Calculated properties

crystal; space group; case; theory; result
hexagonal Hf3Pd2PtGa3; No. 174; -; r²SCAN; volume 17.1 Å³ per atom
CaTi2O5; Pmmn; -; r²SCAN; formation energy -3.38 eV per atom
orthorhombic TaRhTe4; No. 31; -; r2SCAN+rVV10; volume 26.6 Å³ per atom
hexagonal LuRhSn; No. 189; (10-11)-oriented surface; r²SCAN; surface energy 1.38 J/m²
monoclinic RbNdW2O8; No. 15; -; r²SCAN; "density 7.16 g/cm³; energy above competing phases -34 meV/atom"
orthorhombic TiPd2Cu; No. 59; -; r²SCAN; "shear modulus 64 GPa; Young's modulus 171 GPa"
monoclinic Y4Te3S2; No. 12; (31-2)-oriented surface; r²SCAN; work function 3.08 eV
hexagonal Nb5N6; No. 193; (0001)-oriented surface; r²SCAN; surface energy 2.26 J/m²
trigonal Na6LiBa2; No. 164; (01-11)-oriented surface; r2SCAN+rVV10; surface energy 0.32 J/m²
tetragonal Sc2GeS; No. 141; neutral sulfur monovacancy; r2SCAN+rVV10; change of the net moment by a vacancy 0.98 μB
tetragonal potassium tetraperoxotantalate(V); No. 121; -; HSE06; volume 15.6 Å³ per atom
hexagonal Zr2Co3Ga; No. 194; (10-11)-oriented surface; r²SCAN; surface energy 2.14 J/m²
diindium pentatelluride(I); -; -; r2SCAN+rVV10; "shear modulus 10 GPa; Young's modulus 27 GPa"
cubic Nb6IrAu; No. 200; (312)-oriented surface; r²SCAN; work function 3.92 eV
monoclinic Bi3InTe6; No. 8; neutral tellurium monovacancy; r2SCAN+rVV10; change of the net moment by a vacancy 0.00 μB
orthorhombic GdCu2; No. 74; -; r²SCAN; "density 8.78 g/cm³; energy above competing phases -14 meV/atom; cohesive energy 4.14 eV/atom; states at Fermi level 0.59 per eV per atom"